Within PBEsol on r2SCAN+rVV10 geometries, an unsupported (100) nanosheet comprising 6 cationic layers of orthorhombic Pca21-HfO2 (polar axis along c, 2 H2O adsorbed on each surface per 25 Å² cell) (remark: not checked against measurements; sensitive to the arrangement of H) is found to have an unsigned vacuum potential jump ΔV_vac between opposite faces of 0.01 eV.